Calculated properties

* RbK3Li12Si4O16 (I4/m): DFT (PBEsol) net moment 0.00 μB per atom
* Sr3Al2P4 (C2/c): r²SCAN+rVV10 net moment 0.00 μB per atom
* Bi₂GeTe₄ (R3m): r²SCAN+D4 net moment 0.00 μB per atom
* K₂ZnSiTe₄ (I4̄2m): r²SCAN+rVV10 net moment 0.00 μB per atom
* K₃Sb₂Cl₉ (Pnma): r²SCAN+rVV10 net moment 0.00 μB per atom
* CdAl₂GeN₄ (Pmn2₁): DFT (r2SCAN) net moment 0.00 μB per atom
* CuCdGaS₃ (P4̄): r²SCAN+rVV10 net moment 0.00 μB per atom
* Rh₅Si₃ (Pbam): DFT (PBEsol) net moment 0.00 μB per atom
* Mg7Zn16AlAs16 (C2/m): B3LYP net moment 0.00 μB per atom
* Ga7Al(BF4)8 (I-42m): DFT (r2SCAN) net moment 0.00 μB per atom
* Pr₇TiNi₈Bi₈ (F4̄3m): DFT (r2SCAN) (remark: 4f moments left out) net moment 0.00 μB per atom
* Ag₂PdF₄ (I4/mmm): r²SCAN+rVV10 net moment 0.00 μB per atom
* SrCr10O15 (Cmce): r²SCAN+U net moment 0.00 μB per atom
* Yb₂MgS₄ thiospinel: r²SCAN+rVV10 (remark: the magnetic order is undecided) net moment 0.00 μB per atom
* MgFeGaO₄ (Imma): hybrid DFT (HSE06) (remark: the magnetic order is undecided) net moment 0.00 μB per atom
* Mg₃₂C₁₅Sb (Im3̄m): r²SCANh net moment 0.00 μB per atom
* Gd₃Al (Pm3̄m): DFT (r2SCAN) net moment 5.79 μB per atom
* PbZn₇(O₂)₈ (R3̄): r²SCANh net moment 0.00 μB per atom
* Na₂MgGeO₄ (I4̄): DFT (r2SCAN) net moment 0.00 μB per atom
* Nb₅S₂ (I4/mmm): DFT (r2SCAN) net moment 0.00 μB per atom
* HoTl (Pm3̄m): DFT (r2SCAN) (remark: 4f moments left out) net moment 0.00 μB per atom
* ZnBe₂S₃ (Fdd2): DFT (r2SCAN) net moment 0.00 μB per atom
* YZr₄N₄ (Cm): r²SCAN+rVV10 net moment 0.00 μB per atom
* YNi₂B₂ (C2/c): DFT (r2SCAN) net moment 0.00 μB per atom
* EuPd₃O₄ (Pm3̄n): DFT (r2SCAN) net moment 0.81 μB per atom
* In₂SbSe (P4/mmm): DFT (r2SCAN) net moment 0.00 μB per atom
* SmCoGe2 (Cmcm): DFT (r2SCAN) (remark: 4f moments left out) net moment 0.00 μB per atom
* KLiSi2O5 (P21): r²SCAN+rVV10 net moment 0.00 μB per atom
* Sm₅Ir₃ (P4/ncc): DFT (r2SCAN) (remark: 4f moments left out) net moment 0.00 μB per atom
* InSiS₃ (R3̄): hybrid DFT (HSE06) net moment 0.00 μB per atom
* Cd₃ZnS₄ (P4̄3m): hybrid DFT (HSE06) net moment 0.00 μB per atom
* Ga₂SiSe (I4̄2d): hybrid DFT (HSE06) net moment 0.00 μB per atom